DFT results

We ran DD-r²SCANH with spin-orbit coupling on Ti2SnO6 (P42/mnm) and found that its calculated band gap is 3.63 eV.
When Ta7Nb8AuC16 (P-1) (no spin) is calculated with r2SCAN meta-GGA, the calculated band gap is 0.00 eV.